Simulation summary

formula	symmetry	functional	bulk modulus K [GPa]
K2Sn2O3	I213	r2SCAN meta-GGA	27